Computed values

- barium metatantalate (BaTa₂O₆) in P3̄1m, trigonal, under biaxial strain of +1.6% in the (0001) plane, other dimensions fixed: HSE calculated E_gap 5.67 eV [observed: unstrained BaTa2O6 (orthorhombic): band gap 4.1 eV]